Simulation summary

With BLYP, we obtain for a neutral In antisite on the Pt site (In_Pt) (site 2 of 3) in Ga3InPt4Y2 (#115) (30-atom simulation cell, with respect to the elemental phases) (remark: doubtful: it includes the strain energy of another functional's geometry) an E_f of 2.40 eV.
With DFT-r2SCAN, we obtain for Ge incorporated on the Ga sublattice (Ge_Ga) (site 1 of 3) in AsGa3In3P5 (#6) (1/6 substitution) a theoretical gap between the highest occupied and lowest unoccupied levels of 0.000 eV.
With DFT-HSE06, we obtain for Ag3Al4GaSr2 (#115) an E_f of -0.27 eV atom⁻¹.
With HSE12s, we obtain for the (10-11) surface of Ta2Nb5 (R-3m) (7.9 Å film) (remark: doubtful: it includes the strain energy of another functional's geometry) a surface energy σ of 2.71 J/m^2.